AlPd₂La₅ (space group Fmmm), Ge substitutional on Al (Ge_Al), 1/4 substitution; HSE12s; D(E) averaged from about 0.4 eV below to about 0.4 eV above EF 0.944 states/eV per atom
MnTlLi₂Br₆ (space group P1̄); WC; maximum local spin moment 3.765 Bohr magnetons
AgIrSc₂ (space group Fm3̄m); hybrid DFT (HSE06); D(E) averaged from about 0.4 eV below to about 0.4 eV above EF 0.468 states/eV per atom
inverse perovskite InTi₃N, Sn substitutional on Ti (Sn_Ti), 4.17% Sn doping; r2SCAN+rVV10 (remark: doubtful: the moment doesn't fit the electron count, so bands are partly filled on this k-mesh); total magnetic moment per cell 8.685 Bohr magnetons; maximum local spin moment 0.531 Bohr magnetons
Ag₂BaSb₂(110) slab (space group P4/nmm), 9.5-Å-thick slab; r2SCAN+SOC; D(E) averaged from about 0.2 eV below to about 0.2 eV above EF 0.449 states/eV per atom
Ir₂Zr₂La (space group I4/mmm), neutral antisite La on the Zr sublattice (La_Zr), 25-atom host supercell, chemical potentials taken from the elemental phases; r2SCAN-L (remark: doubtful: it includes the strain energy of another functional's geometry); E_form 1.3 eV
W₃NbSe₆Te₂ (space group Pm), Ta substitutional on W (Ta_W) (site 1 of 3), 1/6 substitution; r2SCAN+rVV10; substitution energy -1.0 eV
MgPSe₃, Bi substitutional on Se (Bi_Se) in a sheet, 1/24 substitution; DFT (r2SCAN); total magnetic moment per cell 1 Bohr magnetons; maximum local spin moment 0.270 Bohr magnetons
AlB₂N₂P(100) slab (space group I4̄m2), 5.9-Å-thick slab; DFT (r2SCAN) (remark: doubtful: the cells may differ in a second way, such as a distortion that only some of them made, so their differences needn't come from the stated change); mean NN distance 1.625 Å; extent of the slab's atomic coordinates along the surface normal 6.853 Å; minimum interatomic distance 1.378 Å
LiBa2CuP2 (space group P-6m2); SevenNet-l3i5 (machine-learned potential); VRH shear modulus G 28.22 GPa; Young's modulus (Voigt–Reuss–Hill average) 71.29 GPa; stiffness matrix element C11 91.09 GPa; stiffness matrix element C12 30.22 GPa; stiffness matrix element C13 31.98 GPa; stiffness matrix element C33 81.03 GPa
FeNa₃SiCO₇ (space group P2₁/m); DFT-PBEsol (remark: not the ground state); VRH shear modulus G 25.56 GPa; Young's modulus (Voigt–Reuss–Hill average) 68.38 GPa; maximum local spin moment 3.841 Bohr magnetons; ν_VRH 0.338; polycrystalline longitudinal elastic wave velocity vl 5.847 km s⁻¹; speed of sound (shear waves, polycrystal) 2.896 km s⁻¹
CdHgGeSe4 (space group I-4); DD-RSH-CAM; computed Eg 1.8 eV
Hf2WTiO8 (space group Immm); hybrid DFT (HSE06) (remark: doubtful); computed Eg 0.7 eV
Al₃Ag(001) slab (space group Pmmn), 11.1-Å-thick slab; EAM (force field); E_surf 1.0 J m-2
Ag3AsS4 (space group I-42m); DFT-PBEsol; VRH shear modulus G 14.26 GPa; Young's modulus (Voigt–Reuss–Hill average) 39.86 GPa; stiffness matrix element C11 77.26 GPa; stiffness matrix element C12 58.41 GPa; stiffness matrix element C13 59.19 GPa
RuMnNbTi, (110) thin film, ca. 9 Å thick, outermost manganese exchanged for cobalt; DFT (r2SCAN); workfunction 4.5 eV